a Ga vacancy near the interface of Al2O3 on Ga-terminated GaAs(001), 0.8 Å into the GaAs from interface 1, the upper cation-terminated (001) face of GaAs against Al2O3, at a site bonded to 2 As + 2 O by HISS (remark: one site in one model; the same calculation in HSE06 missed its lab check) -> Et − Ev (-1/-2), GaAs 1.33 eV, Et − Ev (-2/-3), GaAs 1.53 eV
interstitial H near the HfO₂/GaAs(001) interface, the GaAs being Ga-terminated, 0.1 Å into the GaAs from interface 2, the lower cation-terminated (001) face of GaAs against HfO2, bonded to 1 O at charge +1, bonded to 1 Ga + 1 Hf at charge -1 by r2SCAN (remark: one site in one model; the same calculation in HSE06 missed its lab check) -> Et − Ev (+1/-1), GaAs 0.72 eV